Relaxed structures from a DFT study of Ti on Hf's site in free-standing monolayer 1T-HfS2

They can include metastable forms and reference structures, such as a clean host or a free molecule. Learned potentials proposed many of the starting structures, and made any amorphous part.

A slab (Hf35S72Ti, charge +1, net moment 1 μB), relaxed in HSE06:
108
Lattice="21.8967 0 0 -10.9484 18.9631 0 0 0 19" pbc="T T F"
S 14.6 4.208 8.047
S 18.265 4.198 8.049
S 1.744 1.004 8.1
S 5.451 1.043 8.073
S 9.113 1.044 8.073
S 12.774 1.043 8.064
S 16.441 1.041 8.054
S 20.154 1.003 8.089
S 0.002 4.203 8.06
S 3.632 4.198 8.064
S 7.29 4.208 8.062
S 10.943 4.208 8.055
S -1.819 7.372 8.066
S 1.82 7.37 8.072
S 5.464 7.372 8.066
S 9.117 7.375 8.056
S 12.772 7.376 8.05
S 16.429 7.374 8.055
S -3.647 10.54 8.074
S -0.001 10.537 8.08
S 3.645 10.537 8.076
S 7.294 10.543 8.065
S 10.945 10.543 8.056
S 14.598 10.546 8.063
S -5.477 13.705 8.083
S -1.827 13.698 8.087
S 1.822 13.696 8.084
S 5.473 13.701 8.075
S 9.126 13.717 8.062
S 12.768 13.719 8.066
S -7.308 16.861 8.077
S -3.659 16.853 8.088
S -0.004 16.85 8.083
S 3.652 16.85 8.075
S 7.306 16.857 8.064
S 10.948 16.948 8.099
Hf 3.614 -0.001 9.508
Hf 7.286 -0.001 9.512
Hf 10.947 -0.001 9.506
Hf 14.609 -0.001 9.496
Hf 18.28 -0.001 9.491
Hf -1.808 3.129 9.486
Hf 1.807 3.13 9.497
Hf 5.463 3.153 9.493
Hf 9.119 3.157 9.494
Hf 12.776 3.157 9.485
Hf 16.432 3.153 9.472
Hf -3.644 6.309 9.486
Hf -0.001 6.307 9.505
Hf 3.642 6.308 9.499
Hf 7.295 6.317 9.491
Hf 10.948 6.319 9.483
Hf 14.6 6.318 9.479
Hf -5.475 9.48 9.495
Hf -1.825 9.476 9.507
Hf 1.824 9.476 9.51
Hf 5.473 9.479 9.501
Hf 9.123 9.484 9.488
Hf 12.772 9.484 9.485
Hf -3.654 12.643 9.517
Hf -0.001 12.64 9.52
Hf 3.652 12.642 9.513
Hf -7.306 12.651 9.503
Hf 7.304 12.65 9.499
Hf 10.948 12.653 9.488
Hf -9.141 15.83 9.505
Hf -5.485 15.808 9.525
Hf -1.829 15.803 9.523
Hf 1.827 15.803 9.516
Hf 5.483 15.807 9.511
Hf 9.138 15.829 9.498
Ti 10.947 18.96 9.494
S -0.003 2.011 10.892
S 3.637 2.103 10.935
S 7.292 2.11 10.933
S 10.952 2.111 10.927
S 14.609 2.109 10.917
S 18.257 2.101 10.919
S -1.822 5.24 10.924
S 1.819 5.243 10.933
S 5.472 5.261 10.927
S 9.125 5.267 10.922
S 12.777 5.266 10.914
S 16.426 5.257 10.912
S -3.653 8.413 10.927
S -0.001 8.416 10.939
S 3.652 8.417 10.935
S 7.303 8.425 10.926
S 10.95 8.426 10.918
S 14.595 8.421 10.918
S -5.484 11.584 10.936
S -1.828 11.581 10.946
S 1.829 11.583 10.946
S 5.484 11.588 10.936
S 9.129 11.591 10.925
S 12.767 11.589 10.925
S -7.32 14.76 10.943
S 3.659 14.751 10.944
S 7.318 14.763 10.935
S 10.946 14.757 10.932
S -5.498 17.917 10.948
S -1.829 17.916 10.945
S 1.835 17.916 10.938
S 5.499 17.918 10.931
S -9.21 17.956 10.904
S 9.205 17.957 10.894
S -3.656 14.748 10.953
S 0.002 14.749 10.951
